Computed values

Compound; Symmetry; Case; Theory; Remark; Result
a-Ga-Zn-O (cation ratio Ga:Zn = 5:1); -; "O atom (bonded to 1 Ga and 2 Zn; 3.26 Å from the defect) at an O vacancy with one H 2.4 Å away (charge -1; as H on metal; the missing O was bonded to 2 Ga and 1 Zn; the metals nearest to the vacant site are Ga at 1.5 Å, Zn at 1.7 Å, Ga at 2.1 Å, Ga at 2.6 Å and Ga at 2.9 Å)"; r²SCAN; "not checked against measurements; a learned potential made the glass; metals trap two of the electrons; without the cell's charged background, about 0.2 eV higher per unit of positive charge; with the core hole its sign may differ"; "initial-state O 1s binding-energy shift (relative to its element's mean in the defect-free film) -0.73 eV; initial-state O 1s binding-energy shift (relative to the same atom without the defect) -0.12 eV"
CdMg3Te4; No. 215; scandium substitutional on magnesium, an ordered alloy, in the growth that favours it most, with chemical potentials relative to the elements of -2.06 eV for Sc and -1.02 eV for Mg; r2SCAN+rVV10 with HSE06 band edges + a polaron self-interaction correction; not checked against measurements; formation energy with Fermi level at valence band top (charge 0) 1.27 eV
α-cristobalite SiO2(101) with 4.9 single silanols per nm²; -; band of the O-H stretch of hydrogen-bonded OH bonded to Si (one mode per cell) at the reacting site before the step O-MoCl4* + N2H4 → O-MoCl3(NHNH2)* + HCl (earlier: MoCl5 binds at O-H and loses Cl as HCl), 1.6 nm² cell; PBEsol; -; mean length of the stretching bonds 0.985 Å
the aqueous cleavage of the Si-N bond of Si(NHSiH3)(OH)2-NHSiH3 (a cluster model of silicon nitride) by HF2⁻; -; 3 further explicit waters, etchant at 1 mol/L, associative path; LC-ωPBE-D3(BJ)/SMD//B3LYP-D4; this method missed its lab check; "Gibbs energy of the first intermediate relative to the separated reactants (adduct, 25 °C) 34.4 kJ/mol; Gibbs energy of the second transition state relative to the separated reactants (2 H transfers, 25 °C) 59.0 kJ/mol; Gibbs energy of the second intermediate relative to the separated reactants (adduct, 25 °C) 8.6 kJ/mol; Gibbs energy of the third intermediate relative to the separated reactants (adduct, 25 °C) 8.5 kJ/mol"
substitutional Zr at a top-layer Ru site of Al/Ru-terminated RuAl(110); -; -; BEEF-vdW on rescaled rev-vdW-DF2 geometries; the same calculation in rev-vdW-DF2 missed its lab check on pure metals; "substitution energy (Zr taken from solid Zr, Ru returned to solid Ru) -0.56 eV; segregation energy (from the like site 4.2 Å deep, negative if this site is favored) -0.91 eV"
Cu_Ti in a-Ti47N33O20; -; mean over sites; r²SCAN; "not checked against measurements; a learned potential made the glass; only 1 site gave a value; sites were chosen for an easy hop of the host's atom"; binding energy to a neighbouring Ti vacancy (positive if they attract) -0.28 eV
NTi; No. 225; in shear on (111) along [11-2], other stresses relaxed; r²SCAN; past the first instability in r2SCAN; "strain energy (at 38.5% shear strain) 708.4 meV/atom; strain energy (at 42% shear strain) 806.4 meV/atom; strain energy (at 45.5% shear strain) 907.1 meV/atom; strain energy (at 49% shear strain) 1008.6 meV/atom; strain energy (at 52.5% shear strain) 1112.4 meV/atom"
WS2; -; recoiling W atom, 2H polytype, bonded to 6 S, 150-atom cell at 0 K, at r2SCAN+rVV10's lattice, kicked about 3° off [0001], 48° from pointing at a bonded neighbour, on a line that passes 0.2 Å from the S atom 4.7 Å ahead, one trajectory after a recoil of 15.7 eV; RPBE on r2SCAN geometries; not checked against measurements; potential energy over the perfect crystal's (at the trajectory's highest frame) 13.46 eV
AlN; -; nitrogen–aluminum divacancy (V_N–V_Al), net spin 0 μB at charge +2 and 1 μB at charge +1; HISS; "the spin is unsure; may be a broken-symmetry spin state; such values missed their lab check"; "vertical emission energy if radiative (electron capture at charge +2) 4.01 eV; vertical photoionization energy (electron release from charge +1) 5.79 eV; vertical emission energy if radiative (hole capture at charge +1) 0.83 eV; vertical photoionization energy (hole release from charge +2) 2.61 eV"
amorphous HfO2 with 6.7 OH per nm²; -; "surface O atom (bonded to 2 Hf, and to Zn of the adsorbate; 1.0 Å below the adsorbate-free surface's top heavy atom) beside the adsorbed product of the step O-H* + ZnEt2 → O-ZnEt* + C2H6, coverage 0.84 per nm²"; r2SCAN+rVV10; "one small patch, and a learned potential made the glass; the product may have lower forms"; "shortest bond length O-Hf 2.02 Å; longest bond length O-Hf 2.10 Å; bond length O-Zn (to the adsorbate) 1.95 Å"
NTa; No. 225; freestanding 0.38-nm-thick (111)-oriented thin film, 3 atomic layers, both faces Ta-terminated, 300 K, current along [1-21]; PBEsol on rescaled r2SCAN geometries; not checked against measurements; "ballistic conductance per width 5.36 G₀/nm; ballistic conductance per cross-sectional area 1.10 ×10¹⁵ S/m²; ratio to the bulk's ballistic conductance per area 0.654; ratio to the bulk's conductivity (at the same constant relaxation time) 0.410"
the reaction TaCl5* → TaCl4* + Cl* on Si-terminated TaSi2(10-12) precovered with 13.8 H per nm²; -; 1.53 nm² cell; rev-vdW-DF2; "this method missed its lab check on clean surfaces' barriers; the surface itself rearranges"; activation barrier from the adsorbed reactant 0.97 eV
single In atom on unsupported pristine trigonal-prismatic (1H) monolayer WSe2 at 2% equibiaxial tensile strain; -; where it lands; r2SCAN+rVV10; this method missed its lab check; distance from the sheet's mid-plane 3.82 Å
N on Si's site near the interface of pseudomorphic Si0.75Ge0.25 on Si(001); -; 3.7 Å into the Si from interface 1, at a site bonded to 4 Si; r²SCAN; "one site in one model; the same calculation in HSE06 missed its lab check"; effective correlation energy U (charge 0) 0.50 eV
bilayer of GaSe-type GaInS2 (S-Ga-In-S from the bottom) on HfSe2 in AbC BaaB stacking; -; sites lettered from the bottom, anions in capitals, strained to a common lattice; LDA; not checked against measurements; "energy relative to AbC AccA stacking 17.48 meV per unit cell; interlayer spacing between the facing atomic planes 3.001 Å; electrostatic potential step (vacuum above minus below) -453.0 mV; interlayer shear mode of rigid layers 12.0 cm-1; interlayer breathing mode of rigid layers 27.4 cm-1"
amorphous In-Ga-Zn-O (In:Ga:Zn = 5:1:6); -; "O atom (bonded to 3 In and 1 Zn; 3.50 Å from the defect) at an O vacancy with one H 2.0 Å away (charge -1; as H on metal; the missing O was bonded to 1 In, 1 Ga and 1 Zn; the metals nearest to the vacant site are Zn at 1.6 Å, Ga at 1.7 Å, In at 2.3 Å, Zn at 3.4 Å and In at 3.4 Å)"; r²SCAN; "not checked against measurements; a learned potential made the glass; it may ionize in a larger cell; metals trap two of the electrons, and in HSE06 such forms are almost never as stable as charge +1; without the cell's charged background, about 0.2 eV higher per unit of positive charge; with the core hole its sign may differ"; "initial-state O 1s binding-energy shift (relative to its element's mean in the defect-free film) -0.17 eV; initial-state O 1s binding-energy shift (relative to the same atom without the defect) -0.05 eV"
Si(100)-(2×1) with the dangling bond of each dimer atom saturated by H; -; band of the C-H stretch of CH bonded to two C and Hf (8 modes per cell) at the reacting site after the step Si-H* + Hf(MeCp)2Me(OMe) → Si-Hf(MeCp)2(OMe)* + CH4, 1.2 nm² cell; PBEsol; the product may have lower forms; mean length of the stretching bonds 1.092 Å
3C-SiC; F-43m; vanadium (V, which isn't a vacancy) on C's site, in the growth that favours it most, with chemical potentials relative to the elements of -1.01 eV for V and -0.4 eV for C; r2SCAN with HSE06 band edges; "an unsure finite-size correction; not checked against measurements"; formation energy with Fermi level at valence band top (charge +4) 4.06 eV
diamond-cubic Ge; Fd-3m; Bi on Ge's site next to C on Ge's site, at the measured lattice, charge 0, spin 1/2, about C3v symmetry, nucleus: Ge with 4 Ge at 2.45 Å, 8.37 Å from the atom with the most spin, mean of 3 alike; HSE06; the isotropic part lacks core polarization; "isotropic ⁷³Ge hyperfine coupling a -11.1 MHz; axial ⁷³Ge hyperfine coupling b (A∥ = a + 2b) -0.64 MHz"
amorphous In-Zn oxide (In:Zn = 1:2); -; "Zn atom (bonded to 4 O; 3.62 Å from the defect) at an O vacancy holding two H (charge +2; as one H on metal and a hydroxyl; the missing O was bonded to 1 In and 3 Zn; nearest metals Zn at 1.9 Å, Zn at 2.0 Å, In at 2.2 Å, Zn at 2.2 Å and Zn at 2.8 Å)"; r²SCAN; "not checked against measurements; a learned potential made the glass; without the cell's charged background, about 0.2 eV higher per unit of positive charge; with the core hole its sign may differ"; "initial-state Zn 1s binding-energy shift (relative to its element's mean in the defect-free film) -0.04 eV; initial-state Zn 1s binding-energy shift (relative to the same atom without the defect) -0.07 eV"
amorphous InGaZnO4 slab bearing 6.9 OH per square nanometer of surface; -; band of the O-H stretch of hydrogen-bonded OH bonded to Ga and In (one mode per cell) at the reacting site before the step O-H* + O-MoO2Cl* → (O)2MoO2* + HCl (earlier: MoO2Cl2 binds at O-H and loses Cl as HCl), 1.2 nm² cell; PBEsol; "not checked against measurements; one small patch, and a learned potential made the glass"; infrared intensity (per cell, field normal to the surface) 110 km/mol
layered hexagonal phase of AlN containing lithium at 8.33% and phosphorus at 8.33% of the cation sites, constrained to stay flat; -; stress-free, one quasi-random Al40Li4P4N48 cell; PBEsol; not checked against measurements; energy relative to the wurtzite phase 119.9 meV per formula unit
Mg_Ni in a-Ni50Zr50; -; mean over sites; r²SCAN; "not checked against measurements; a learned potential made the glass; only 2 sites gave a value"; substitution energy (against bulk Mg and bulk Ni) 1.98 eV
amorphous In-Ga-Zn-O (In:Ga:Zn = 4:2:3); -; "In atom (bonded to 4 O; 3.45 Å from the defect) at an O vacancy (charge +2; the missing O was bonded to 2 In, 1 Ga and 1 Zn; nearest metals In at 2.1 Å, Zn at 2.3 Å, Ga at 2.5 Å, In at 2.7 Å and In at 3.4 Å)"; r²SCAN; "not checked against measurements; a learned potential made the glass; without the cell's charged background, about 0.2 eV higher per unit of positive charge; with the core hole its sign may differ"; "initial-state In 1s binding-energy shift (relative to its element's mean in the defect-free film) 0.56 eV; initial-state In 1s binding-energy shift (relative to the same atom without the defect) 0.25 eV"